r2SCAN predicts that PdNi3Ca2Ge2P2 in C2 has an average Ni-site bond length (4 nearest neighbors) of 2.325 Å.

MVS predicts that BiInZr4 in Cmmm (+1% biaxial strain in the (100) plane) has a mean density of states in a window of roughly ±0.2 eV centred on E_F of 0.571 states/eV per atom.